Simulation summary

Cu₃O₄ (space group P2₁/c, No. 14) | r²SCAN+U+rVV10 | ΔEf: -0.6 eV per atom
Sr₂RhO₅ (space group P2₁2₁2₁, No. 19) | r2SCAN meta-GGA | volume per atom: 13 Å³ per atom
CuRh₂O₄ (space group Pnma, No. 62) | r²SCAN+U | bulk elastic modulus: 214 GPa
Ba2MnAlN3 (space group P1) | r2SCAN meta-GGA | maximum magnetic moment on an individual atom: 3.18 Bohr magnetons | μ0M: 0.04 T | energy advantage of parallel spin alignment over the best alternative arrangement: -132 meV per magnetic atom